InGa6P7 in R3m
functional: r2SCAN
lattice constant a: 3.898 Å
lattice constant c: 67.04 Å

SrIr2In9 in P6/mmm, neutral In-on-Ir antisite, 36-atom cell
functional: PBEsol
density of states within about 0.4 eV of the Fermi level: 0.356 states/eV per atom